{"formula": "Cu(dmap) adsorbed on Al-terminated θ-CuAl2(001) precovered with 10.9 O per nm²", "case": "1.83 nm² cell, dmap: 1-dimethylamino-2-propoxide", "xc": "rev-vdW-DF2", "remark": "the surface itself rearranges; the layer rearranges into a lower form than its reference", "longest carbon-nitrogen bond length in the adsorbate [Å]": 1.49}